Simulation summary

When PdNiO3 (R-3, #148) is calculated with r2SCAN+U, the modulus of elasticity in shear is 85 GPa and the Young's modulus (Y) is 222 GPa.